Computed values

| Crystal | System | Functional | Remark | Stable charge state at the VBM of amorphous InGaZnO4 [e] | q at EF = E_CBM of amorphous InGaZnO4 [e] |
|---|---|---|---|---|---|
| N on O's site near the interface of amorphous Al2O3 on amorphous InGaZnO4 | 2.7 Å into the amorphous InGaZnO4 from interface 2, at a site bonded to 1 Ga + 2 In + 1 Zn | hybrid DFT (HSE06) | one site in one model; shallow levels aren't counted; the defect moves or rebonds away from this site; includes a wider rearrangement of the stack; a more oxidized form may be more stable | 5 | -1 |